Calculated properties

When the 193Ir Mössbauer spectrum of Ti4Mn3Ir in Pmmm is calculated with r2SCAN meta-GGA, the Ir quadrupole splitting is 2.39 mm/s, the electric field gradient Vzz at Ir is 15.5 ×10²¹ V/m² and the electric field gradient asymmetry η at the iridium nucleus is 0.00.
We ran r2SCAN+SOC on Zn2InGaO5 in P63/mmc and found that its intrinsic conductivity per unit relaxation time (σ/τ) at T = 900 K is 0.00016 ×10¹⁸ per Ω m s.
When Ca8Pd2Pt in Cm is calculated with r2SCAN meta-GGA, the electric field gradient Vzz at Pt is 6.40 ×10²¹ V/m² and the electric field gradient asymmetry η at the platinum nucleus is 0.43.
We ran r2SCAN+SOC on Zr2Cr3Ru in Cmcm and found that its local orbital moment on Zr for spin quantisation along the c axis is -0.008 μB and its mL(Zr) with spins along the a direction is -0.009 μB.
When Cs2KAuO2 in P42/mnm is calculated with r2SCAN+rVV10, the electric field gradient Vzz at Au is -59.1 ×10²¹ V/m², the electric field gradient asymmetry η at the gold nucleus is 0.01, the Au quadrupolar coupling magnitude is 782 MHz and the max. NQR freq. (Au) is 391 MHz.
When TlFe(SO4)2 in R-3 is calculated with r2SCAN+SOC, the Fe orbital moment for magnetization along [0.02 1 −0.01] is 0.015 μB and the Fe orbital moment for magnetization along [1 0.46 −0.08] is 0.015 μB.
We ran r2SCAN meta-GGA on Y4Ir2Zn in R-3m and found that its electric field gradient Vzz at Ir is 0.14 ×10²¹ V/m², its electric field gradient asymmetry η at the iridium nucleus is 0.00, its Ir quadrupolar coupling magnitude is 2.84 MHz and its max. NQR freq. (Ir) is 1.42 MHz.
When Ag2ZnSiS4(010) on top of bismuth oxytelluride (101) is calculated with r2SCAN+rVV10 with HSE06 band edges, the CBM of Ag2ZnSiS4 relative to Bi2O2Te is 1.94 eV.
We ran r2SCAN+rVV10 on Ba2HgO2At2 in C2/m and found that its Hg quadrupolar coupling magnitude is 602 MHz and its max. NQR freq. (Hg) is 302 MHz.
We ran r2SCAN with HSE06 band edges on a vanadium-on-Zr substitution in Ag2Zr(SeO3)2F2 in Cmce (chemical potentials set by the host's decomposition products) and found that its energy of defect formation with the Fermi level at the gap centre is 1.41 eV.
When the neutral Vac_Zn defect in AgZnF3 in R-3 (in the zinc-rich limit) is calculated with r2SCAN meta-GGA, the defect formation energy without geometry optimisation is 7.64 eV.
We ran r2SCAN with HSE06 band edges on the Nb_i defect in Nb9O21(PO4) in I-4 (remark: further charges may be stable; By its imaginary polar vibration the perfect crystal would distort at 0 K, and these numbers are for the undistorted form) and found that its (4+/5+) charge transition level below the CBM is 0.63 eV.